1. Pd15AuSn4 in P4/mmm, neutral Pd-on-Sn antisite (site 2 of 2), 40-atom cell: mBEEF density of states within about 0.4 eV of the Fermi level 0.771 states/eV per atom